Calculated properties

Compound & Symmetry & System & Functional & Energy of formation [eV/atom] \\
\hline
BaSrFe$_{4}$O$_{8}$ & #157 & - & DFT (r2SCAN) & -2.18 \\
K$_{4}$Cu$_{4}$Sn$_{5}$Sb$_{7}$ & #160 & - & DFT (r2SCAN) & -0.25 \\
Ge(OH)$_{2}$ & #164 & - & r²SCAN+rVV10 & -0.80 \\
K$_{2}$SnO$_{3}$ & #63 & - & DFT (r2SCAN) & -1.77 \\
Cu$_{7}$Rh$_{2}$O$_{8}$ & #12 & - & DFT (r2SCAN) & -0.68 \\
AgB$_{5}$S$_{8}$ & #111 & - & DFT (r2SCAN) & -0.35 \\
Zr3Ru & Pm-3n & - & DFT (PBE) & -0.15 \\
Co$_{9}$Ni$_{4}$H$_{3}$ & #166 & - & DFT (r2SCAN) & 0.03 \\
M'-type LuTaO$_{4}$ & - & - & r²SCAN+rVV10 & -3.58 \\
KAl(SO4)2 & P-3 & - & DFT (r2SCAN) & -2.06 \\
NaClF$_{2}$ & #166 & - & DFT (PBE) & -1.62 \\
MgSiAs2 & Pmc21 & - & DFT (r2SCAN) & -0.37 \\
MnFeSi & #62 & no spin & DFT (r2SCAN) & 0.13 \\
Li$_{3}$Ga$_{3}$SnGe$_{2}$ & #186 & - & DFT (r2SCAN) & -0.29 \\
Tl2Cd3Te4 & C2/c & - & r²SCAN+rVV10 & -0.41 \\
PbLu2Se4 & Cmmm & - & r²SCAN+rVV10 & -1.50 \\